{"formula": "Au2Cu(0001)", "sg": "P-3m1", "case": "6.6 Å thick film", "xc": "SevenNet-0 (machine-learned potential)", "specific surface energy [J m⁻²]": 0.54}